First-principles data

Formula & Symmetry & Theory & Theoretical band gap [eV] \\
\hline
tetragonal Cs$_2$ZnSiTe$_4$ & I-42m & HSE & 2.00 \\